Computed values

Within LAK on r2SCAN geometries, GaN:Ti (P63mc, [Ti] = 1.2×10²¹ cm⁻³, 2.78% of Ga sites) (periodic array of neutral dopants, undoped r2SCAN lattice, site symmetry m, no SOC) (remark: not checked against measurements; another form is close in energy, and other methods may prefer it; dopant states pin the Fermi level, so the carrier count is an estimate) is found to have a mean energy of the third-lowest majority-spin Ti d conduction-band level relative to the VBM of 4.72 eV, a bottom of the third-lowest majority-spin Ti d level in the conduction band (above the valence band edge) of 4.21 eV, a top of the third-lowest majority-spin Ti d level in the conduction band (above the valence band edge) of 5.20 eV, a third-lowest majority-spin Ti-d level occupancy in the conduction band of 0.0 % and a share on Ti of the third-lowest majority-spin Ti d level in the conduction band of 52 %. A vanadium substitutional on Si complexed with a Si-on-C antisite in 4H-silicon carbide (4H polytype, charge -1, spin 1, on the quasi-cubic site of C and the quasi-cubic site of Si, about C3v symmetry, nucleus: Si with 4 C at 1.89 to 1.91 Å, 4.33 Å from the atom with the most spin) was studied in PBEsol on HSE06 geometries, where its local spin population from Voronoi analysis equals 0.010 electrons.